[r2SCAN] polar orthorhombic (Pca21) HfO2 with N on 3.12% of the anion sites and compensating vacancies on 1.56% of the O sites, monodomain (111) epilayer, biaxial strain ε∥ = +2%, Hf32O61N2 cell, longest lattice axis as 1, direction of P from the fluorite parent as 3 (remark: not checked against measurements): elastic stiffness constant C44 = 84 GPa, elastic stiffness constant C55 = 64 GPa, elastic stiffness constant C66 = 107 GPa
[r2SCAN+rVV10] polar orthorhombic (Pca21) Hf0.5Zr0.5O2 with La on 3.12% of the cation sites, Gd on 3.12% of the cation sites and compensating vacancies on 1.56% of the O sites, stress-free, one quasi-random Hf15Zr15LaGdO63 cell, single domain, axis 1 the long one and 3 along the polarization as counted from fluorite (remark: not checked against measurements): elastic stiffness constant C44 = 88 GPa, elastic stiffness constant C55 = 85 GPa, elastic stiffness constant C66 = 118 GPa